Relaxed structures from a DFT study of the reaction N-H* + N-ZnEt* → (N)2Zn* + C2H6 (later ligand exchange; following N-H* + ZnEt2 → N-ZnEt* + C2H6; the grafted Zn is bonded to one N and one NH2 of the surface) on β-Si3N4(0001) with 6.0 NH2 and 6.0 NH per nm²

They can include metastable forms, forms that only their symmetry keeps from distorting, and reference structures, such as a clean host or a free molecule. Many lattices were held, and may come from another functional. Learned potentials proposed many of the starting structures, and made any amorphous part.

A slab (43 H, 69 N, 45 Si and 1 Zn atoms), relaxed in r2SCAN+rVV10 with the first 60 atoms held:
158
Lattice="13.1581 0 0 -6.5791 11.3953 0 0 0 25" pbc="T T F"
H 10.907 0.976 6
H 6.859 1.361 6
H 1.971 1.461 6
H 4.328 4.775 6
H 0.28 5.159 6
H 8.55 5.26 6
H -2.251 8.573 6
H 6.859 8.958 6
H 1.971 9.058 6
H 4.546 1.866 6.36
H -0.657 2.727 6.36
H 9.268 3.005 6.359
H -2.033 5.664 6.36
H 5.922 6.525 6.36
H 2.69 6.803 6.359
H 4.546 9.463 6.36
H -0.657 10.323 6.36
H -3.89 10.602 6.359
N 8.772 0 7.197
Si 10.487 0.212 7.197
Si 7.731 1.378 7.197
Si 1.52 2.207 7.197
N -0.203 2.392 7.197
N 4.609 2.426 7.197
N 8.752 2.779 7.197
N 2.193 3.798 7.197
Si 3.908 4.011 7.197
Si 1.152 5.177 7.197
Si 8.099 6.006 7.197
N -1.97 6.225 7.197
N 6.376 6.19 7.197
N 2.173 6.577 7.197
N -4.386 7.597 7.197
Si -2.672 7.809 7.197
Si 7.731 8.975 7.197
Si 1.52 9.804 7.197
N -0.203 9.989 7.197
N 4.609 10.023 7.197
N -4.406 10.375 7.197
N 4.386 0 8.649
N 10.985 1.02 8.649
N 1.97 1.372 8.649
N 6.782 1.406 8.649
Si 5.059 1.591 8.649
Si -1.152 2.42 8.649
Si 9.251 3.586 8.649
N -2.193 3.798 8.649
N 4.406 4.818 8.649
N 0.203 5.205 8.649
N 8.549 5.171 8.649
Si -1.52 5.39 8.649
Si 5.427 6.218 8.649
Si 2.672 7.384 8.649
N 4.386 7.597 8.649
N -2.173 8.617 8.649
N 1.97 8.969 8.649
N 6.782 9.003 8.649
Si 5.059 9.188 8.649
Si -1.152 10.017 8.649
Si -3.908 11.183 8.649
N 8.779 0.008 10.134
Si 10.5 0.205 10.105
Si 7.739 1.389 10.095
Si 1.502 2.213 10.1
N -0.226 2.404 10.103
N 4.609 2.412 10.093
N 8.754 2.799 10.112
N 2.191 3.802 10.136
Si 3.912 4.004 10.103
Si 1.149 5.189 10.106
Si 8.093 6.002 10.106
N -1.964 6.212 10.106
N 6.369 6.179 10.091
N 2.188 6.577 10.088
N 8.772 7.593 10.132
Si -2.666 7.803 10.111
Si 7.739 8.981 10.1
Si 1.526 9.805 10.094
N -0.197 9.992 10.057
N 4.63 10.018 10.095
N -4.403 10.39 10.091
N 1.963 1.384 11.55
N 6.772 1.393 11.539
Si 5.055 1.579 11.547
Si 2.7 7.387 11.535
N -2.184 8.635 11.542
N 2.06 8.976 11.507
N 6.796 9.003 11.549
Si -1.114 9.991 11.52
N 10.987 1.019 11.561
Si -1.172 2.433 11.57
Si 9.213 3.59 11.6
N 4.431 4.796 11.558
N 0.203 5.216 11.564
N 8.538 5.18 11.573
Si -1.522 5.424 11.599
Si 5.445 6.2 11.561
N 4.414 7.583 11.648
Si 5.08 9.178 11.552
Si -3.919 11.193 11.552
N 10.939 3.816 11.717
N -2.19 11.381 11.676
N -0.066 9.963 12.803
N -0.154 2.428 12.948
N 4.559 2.442 12.948
N 6.454 6.226 12.944
N 2.185 6.524 12.916
N 4.589 10.051 12.939
N -4.465 10.361 12.936
Si 10.494 0.223 13.019
Si 7.69 1.249 12.984
Si 1.54 2.216 13.007
N 8.654 2.682 12.986
Si 3.905 4.033 13.018
Si 1.151 5.17 13.015
Si 8.156 6.045 13.028
N -1.982 6.35 12.983
Si 7.712 8.966 13.018
Si 1.564 9.757 12.971
Si -2.641 7.953 13.077
N 2.201 3.802 13.178
N -4.357 7.637 13.2
N 2.217 11.36 13.192
H 4.022 1.826 13.566
H -0.476 3.126 13.622
H 2.923 6.509 13.619
H 6.101 6.908 13.618
H 4.16 9.416 13.614
H -3.696 10.274 13.606
H 9.429 2.614 13.652
H -2.404 5.724 13.672
Zn -1.102 10.525 14.274
N 6.541 1.032 14.408
N 10.915 1.138 14.426
N 2.126 1.381 14.415
H 5.879 1.814 14.414
N 4.357 4.93 14.421
N 0.165 5.105 14.432
N 8.727 5.201 14.424
N 2.123 8.947 14.401
N 6.716 8.88 14.43
N -2.251 9.01 14.418
H 1.786 0.434 14.537
H 11.891 1.383 14.537
H 5.335 5.155 14.539
H 8.403 4.255 14.566
H -0.483 5.87 14.571
H 1.749 8.026 14.584
H 6.049 9.624 14.581
H -2.914 8.885 15.176
H 2.101 9.521 15.234
H 10.526 0.776 15.287
H 7.089 1.077 15.267
H 2.026 1.92 15.267
H 3.932 4.618 15.284
H 0.67 4.891 15.283
H 8.722 5.736 15.282
H 7.212 8.639 15.277

A slab (43 H, 69 N, 45 Si and 1 Zn atoms), relaxed in r2SCAN+rVV10 with the first 60 atoms held:
158
Lattice="13.1581 0 0 -6.5791 11.3953 0 0 0 25" pbc="T T F"
H 10.907 0.976 6
H 6.859 1.361 6
H 1.971 1.461 6
H 4.328 4.775 6
H 0.28 5.159 6
H 8.55 5.26 6
H -2.251 8.573 6
H 6.859 8.958 6
H 1.971 9.058 6
H 4.546 1.866 6.36
H -0.657 2.727 6.36
H 9.268 3.005 6.359
H -2.033 5.664 6.36
H 5.922 6.525 6.36
H 2.69 6.803 6.359
H 4.546 9.463 6.36
H -0.657 10.323 6.36
H -3.89 10.602 6.359
N 8.772 0 7.197
Si 10.487 0.212 7.197
Si 7.731 1.378 7.197
Si 1.52 2.207 7.197
N -0.203 2.392 7.197
N 4.609 2.426 7.197
N 8.752 2.779 7.197
N 2.193 3.798 7.197
Si 3.908 4.011 7.197
Si 1.152 5.177 7.197
Si 8.099 6.006 7.197
N -1.97 6.225 7.197
N 6.376 6.19 7.197
N 2.173 6.577 7.197
N -4.386 7.597 7.197
Si -2.672 7.809 7.197
Si 7.731 8.975 7.197
Si 1.52 9.804 7.197
N -0.203 9.989 7.197
N 4.609 10.023 7.197
N -4.406 10.375 7.197
N 4.386 0 8.649
N 10.985 1.02 8.649
N 1.97 1.372 8.649
N 6.782 1.406 8.649
Si 5.059 1.591 8.649
Si -1.152 2.42 8.649
Si 9.251 3.586 8.649
N -2.193 3.798 8.649
N 4.406 4.818 8.649
N 0.203 5.205 8.649
N 8.549 5.171 8.649
Si -1.52 5.39 8.649
Si 5.427 6.218 8.649
Si 2.672 7.384 8.649
N 4.386 7.597 8.649
N -2.173 8.617 8.649
N 1.97 8.969 8.649
N 6.782 9.003 8.649
Si 5.059 9.188 8.649
Si -1.152 10.017 8.649
Si -3.908 11.183 8.649
N 8.773 0.005 10.113
Si 10.49 0.205 10.1
Si 7.738 1.39 10.106
Si 1.502 2.208 10.102
N -0.225 2.396 10.102
N 4.607 2.409 10.092
N 8.756 2.8 10.106
N 2.187 3.799 10.135
Si 3.908 4.001 10.1
Si 1.153 5.19 10.104
Si 8.084 6.001 10.104
N -1.968 6.212 10.099
N 6.362 6.185 10.093
N 2.184 6.582 10.09
N 8.762 7.594 10.128
Si -2.679 7.795 10.09
Si 7.736 8.989 10.103
Si 1.521 9.807 10.096
N -0.21 9.982 10.08
N 4.625 10.018 10.091
N -4.389 10.39 10.101
N 4.405 4.817 11.546
Si 2.681 7.398 11.543
N -2.211 8.622 11.529
N 2.018 8.979 11.521
Si -1.122 9.964 11.55
N 10.973 1.015 11.552
N 1.965 1.379 11.553
N 6.791 1.411 11.55
Si 5.083 1.599 11.553
Si -1.173 2.412 11.567
Si 9.222 3.592 11.588
N 0.202 5.223 11.558
N 8.536 5.184 11.569
Si -1.518 5.398 11.572
Si 5.423 6.211 11.554
N 4.398 7.597 11.649
N 6.791 9.019 11.555
Si 5.067 9.193 11.556
Si -3.903 11.2 11.562
N 10.949 3.806 11.688
N -2.168 11.383 11.722
N -0.155 2.404 12.943
N 4.533 2.481 12.905
N 6.428 6.226 12.939
N 2.169 6.532 12.927
N -0.141 9.833 12.905
N 4.566 10.067 12.937
N -4.437 10.338 12.941
Si 10.438 0.231 13.007
Si 1.543 2.217 13.01
N 8.691 2.729 12.981
Si 3.885 4.051 13.007
Si 1.137 5.174 13.018
Si 8.121 6.022 13.028
N -2.009 6.302 12.959
Si -2.696 7.871 12.994
Si 7.699 8.971 13.024
Si 1.535 9.772 12.99
Si 7.669 1.345 13.07
N 2.161 11.38 13.131
N 2.184 3.811 13.182
N -4.388 7.624 13.203
H 4.15 1.872 13.624
H -0.495 3.076 13.633
H -2.454 5.674 13.633
H 2.916 6.503 13.622
H 6.073 6.896 13.621
H 4.125 9.433 13.608
H 9.46 2.666 13.653
H -3.746 10.385 13.682
Zn -0.916 11.052 14.113
N 10.851 1.143 14.414
N 2.11 1.38 14.429
N 4.334 4.943 14.418
N 0.141 5.097 14.428
N 8.697 5.204 14.436
N -2.188 8.831 14.426
N 6.705 8.903 14.43
N 2.149 8.988 14.412
N 6.656 1.217 14.469
H 5.319 5.13 14.549
H 1.68 0.481 14.602
H 11.825 1.333 14.6
H 6.109 2.053 14.646
H 8.401 4.246 14.569
H -0.544 5.826 14.564
H 1.832 8.048 14.609
H -1.216 8.615 14.635
H 6.008 9.624 14.557
H -2.755 8.561 15.228
H 2.128 9.571 15.239
H 10.34 0.899 15.251
H 2.062 1.956 15.261
H 3.906 4.611 15.273
H 0.632 4.878 15.284
H 8.622 5.737 15.293
H 7.17 8.657 15.294

A slab (43 H, 69 N, 45 Si and 1 Zn atoms), relaxed in r2SCAN+rVV10 with the first 60 atoms held:
158
Lattice="13.1581 0 0 -6.5791 11.3953 0 0 0 25" pbc="T T F"
H 10.907 0.976 6
H 6.859 1.361 6
H 1.971 1.461 6
H 4.328 4.775 6
H 0.28 5.159 6
H 8.55 5.26 6
H -2.251 8.573 6
H 6.859 8.958 6
H 1.971 9.058 6
H 4.546 1.866 6.36
H -0.657 2.727 6.36
H 9.268 3.005 6.359
H -2.033 5.664 6.36
H 5.922 6.525 6.36
H 2.69 6.803 6.359
H 4.546 9.463 6.36
H -0.657 10.323 6.36
H -3.89 10.602 6.359
N 8.772 0 7.197
Si 10.487 0.212 7.197
Si 7.731 1.378 7.197
Si 1.52 2.207 7.197
N -0.203 2.392 7.197
N 4.609 2.426 7.197
N 8.752 2.779 7.197
N 2.193 3.798 7.197
Si 3.908 4.011 7.197
Si 1.152 5.177 7.197
Si 8.099 6.006 7.197
N -1.97 6.225 7.197
N 6.376 6.19 7.197
N 2.173 6.577 7.197
N -4.386 7.597 7.197
Si -2.672 7.809 7.197
Si 7.731 8.975 7.197
Si 1.52 9.804 7.197
N -0.203 9.989 7.197
N 4.609 10.023 7.197
N -4.406 10.375 7.197
N 4.386 0 8.649
N 10.985 1.02 8.649
N 1.97 1.372 8.649
N 6.782 1.406 8.649
Si 5.059 1.591 8.649
Si -1.152 2.42 8.649
Si 9.251 3.586 8.649
N -2.193 3.798 8.649
N 4.406 4.818 8.649
N 0.203 5.205 8.649
N 8.549 5.171 8.649
Si -1.52 5.39 8.649
Si 5.427 6.218 8.649
Si 2.672 7.384 8.649
N 4.386 7.597 8.649
N -2.173 8.617 8.649
N 1.97 8.969 8.649
N 6.782 9.003 8.649
Si 5.059 9.188 8.649
Si -1.152 10.017 8.649
Si -3.908 11.183 8.649
N 8.778 0.01 10.121
Si 10.496 0.21 10.103
Si 7.734 1.389 10.112
Si 1.509 2.211 10.104
N -0.223 2.398 10.109
N 4.596 2.412 10.093
N 8.753 2.802 10.115
N 2.183 3.804 10.127
Si 3.903 4.011 10.098
Si 1.149 5.193 10.104
Si 8.085 5.996 10.105
N -1.972 6.211 10.104
N 6.365 6.18 10.091
N 2.18 6.585 10.09
N 8.761 7.588 10.125
Si -2.684 7.794 10.083
Si 7.733 8.982 10.101
Si 1.534 9.809 10.094
N -0.194 9.98 10.058
N 4.63 10.023 10.091
N -4.39 10.385 10.103
N 4.388 4.84 11.534
Si 2.688 7.4 11.539
N -2.224 8.646 11.504
N 2.047 8.987 11.514
N 6.787 8.986 11.547
Si -1.101 9.963 11.517
N 10.979 1.025 11.558
N 2.001 1.392 11.554
N 6.774 1.385 11.552
Si 5.062 1.601 11.554
Si -1.162 2.422 11.581
Si 9.214 3.581 11.61
N 0.196 5.229 11.56
N 8.541 5.182 11.575
Si -1.525 5.417 11.592
Si 5.426 6.215 11.55
N 4.402 7.598 11.648
Si 5.071 9.19 11.553
Si -3.896 11.191 11.564
N 10.947 3.814 11.728
N -2.157 11.373 11.708
N 4.551 2.483 12.922
N 6.432 6.226 12.938
N 2.166 6.549 12.929
N -0.121 9.823 12.853
N 4.581 10.066 12.938
N -4.449 10.351 12.939
Si 10.449 0.228 13.005
Si 1.576 2.233 13.01
N -0.131 2.396 12.961
N 8.658 2.699 13
Si 3.906 4.048 12.998
Si 1.148 5.182 13.006
Si 8.127 6.038 13.023
N -1.995 6.362 12.978
Si -2.704 7.932 12.978
Si 7.696 8.993 13.021
Si 1.536 9.763 12.985
Si 7.638 1.29 13.062
N 2.203 3.83 13.134
N -4.386 7.644 13.194
N 2.178 11.369 13.15
H -0.449 3.106 13.625
H -2.458 5.741 13.649
H 2.917 6.513 13.619
H 6.07 6.891 13.621
H 4.131 9.431 13.602
H 5.146 2.186 13.718
H 9.44 2.615 13.656
H -4.407 10.972 13.753
Zn -1.164 10.902 14.041
N 6.454 1.128 14.339
N 10.866 1.147 14.413
N 4.354 4.923 14.418
N 0.156 5.074 14.418
N 8.714 5.218 14.426
N 6.716 8.93 14.438
N -2.196 8.983 14.403
N 2.148 8.978 14.412
N 2.023 1.354 14.456
H 11.84 1.389 14.535
H 8.42 4.255 14.536
H 5.34 5.102 14.558
H -0.531 5.8 14.567
H 1.822 8.041 14.603
H 6.01 9.642 14.562
H -1.367 8.552 14.815
H 2.826 1.735 14.94
H 1.263 1.215 15.111
H -2.942 8.932 15.096
H 2.103 9.563 15.237
H 10.446 0.819 15.272
H 6.805 1.308 15.274
H 3.915 4.591 15.267
H 0.648 4.838 15.269
H 8.621 5.737 15.29
H 7.19 8.696 15.299

A slab (43 H, 69 N, 45 Si and 1 Zn atoms), relaxed in r2SCAN+rVV10 with the first 60 atoms held:
158
Lattice="13.1581 0 0 -6.5791 11.3953 0 0 0 25" pbc="T T F"
H 10.907 0.976 6
H 6.859 1.361 6
H 1.971 1.461 6
H 4.328 4.775 6
H 0.28 5.159 6
H 8.55 5.26 6
H -2.251 8.573 6
H 6.859 8.958 6
H 1.971 9.058 6
H 4.546 1.866 6.36
H -0.657 2.727 6.36
H 9.268 3.005 6.359
H -2.033 5.664 6.36
H 5.922 6.525 6.36
H 2.69 6.803 6.359
H 4.546 9.463 6.36
H -0.657 10.323 6.36
H -3.89 10.602 6.359
N 8.772 0 7.197
Si 10.487 0.212 7.197
Si 7.731 1.378 7.197
Si 1.52 2.207 7.197
N -0.203 2.392 7.197
N 4.609 2.426 7.197
N 8.752 2.779 7.197
N 2.193 3.798 7.197
Si 3.908 4.011 7.197
Si 1.152 5.177 7.197
Si 8.099 6.006 7.197
N -1.97 6.225 7.197
N 6.376 6.19 7.197
N 2.173 6.577 7.197
N -4.386 7.597 7.197
Si -2.672 7.809 7.197
Si 7.731 8.975 7.197
Si 1.52 9.804 7.197
N -0.203 9.989 7.197
N 4.609 10.023 7.197
N -4.406 10.375 7.197
N 4.386 0 8.649
N 10.985 1.02 8.649
N 1.97 1.372 8.649
N 6.782 1.406 8.649
Si 5.059 1.591 8.649
Si -1.152 2.42 8.649
Si 9.251 3.586 8.649
N -2.193 3.798 8.649
N 4.406 4.818 8.649
N 0.203 5.205 8.649
N 8.549 5.171 8.649
Si -1.52 5.39 8.649
Si 5.427 6.218 8.649
Si 2.672 7.384 8.649
N 4.386 7.597 8.649
N -2.173 8.617 8.649
N 1.97 8.969 8.649
N 6.782 9.003 8.649
Si 5.059 9.188 8.649
Si -1.152 10.017 8.649
Si -3.908 11.183 8.649
N 8.779 0.008 10.135
Si 10.5 0.205 10.105
Si 7.739 1.389 10.095
Si 1.502 2.213 10.1
N -0.226 2.405 10.103
N 4.609 2.412 10.093
N 8.754 2.799 10.112
N 2.191 3.802 10.136
Si 3.912 4.004 10.103
Si 1.149 5.189 10.106
Si 8.093 6.003 10.106
N -1.964 6.212 10.106
N 6.369 6.179 10.091
N 2.189 6.577 10.088
N 8.772 7.594 10.131
Si -2.666 7.802 10.111
Si 7.739 8.982 10.1
Si 1.526 9.805 10.094
N -0.197 9.992 10.057
N 4.63 10.018 10.094
N -4.402 10.39 10.091
N 1.963 1.384 11.55
N 6.772 1.393 11.538
Si 5.055 1.579 11.546
Si 2.701 7.387 11.535
N -2.184 8.636 11.541
N 2.06 8.976 11.507
N 6.795 9.002 11.549
Si -1.114 9.99 11.52
N 10.986 1.02 11.561
Si -1.172 2.433 11.57
Si 9.213 3.59 11.6
N 4.431 4.797 11.558
N 0.203 5.216 11.564
N 8.538 5.181 11.573
Si -1.522 5.425 11.599
Si 5.446 6.2 11.561
N 4.414 7.583 11.647
Si 5.079 9.179 11.551
Si -3.919 11.193 11.552
N 10.939 3.817 11.717
N -2.19 11.381 11.677
N -0.067 9.961 12.804
N -0.154 2.428 12.948
N 4.561 2.443 12.948
N 6.454 6.225 12.945
N 2.186 6.524 12.916
N 4.589 10.052 12.938
N -4.465 10.36 12.936
Si 10.494 0.224 13.019
Si 7.689 1.249 12.983
Si 1.54 2.216 13.007
N 8.652 2.683 12.985
Si 3.905 4.033 13.017
Si 1.152 5.17 13.015
Si 8.156 6.045 13.028
N -1.982 6.351 12.983
Si 7.711 8.966 13.017
Si 1.563 9.756 12.971
Si -2.641 7.954 13.076
N 2.201 3.802 13.177
N -4.357 7.637 13.199
N 2.216 11.36 13.191
H 4.022 1.827 13.565
H -0.476 3.125 13.622
H 2.925 6.507 13.618
H 6.1 6.907 13.618
H 4.159 9.417 13.613
H -3.696 10.271 13.605
H 9.426 2.616 13.653
H -2.402 5.725 13.672
Zn -1.106 10.532 14.27
N 6.539 1.032 14.406
N 10.914 1.137 14.427
N 2.127 1.379 14.414
H 5.878 1.815 14.411
N 4.356 4.929 14.421
N 0.166 5.106 14.432
N 8.727 5.202 14.425
N 2.126 8.947 14.4
N 6.715 8.879 14.429
N -2.254 9.014 14.416
H 1.789 0.431 14.528
H 11.89 1.379 14.54
H 5.335 5.152 14.544
H 8.401 4.258 14.572
H -0.481 5.872 14.572
H 1.755 8.024 14.58
H 6.048 9.622 14.582
H -2.918 8.889 15.173
H 2.101 9.52 15.234
H 10.521 0.775 15.286
H 7.085 1.075 15.266
H 2.022 1.913 15.268
H 3.928 4.619 15.283
H 0.672 4.89 15.282
H 8.726 5.74 15.28
H 7.212 8.637 15.277
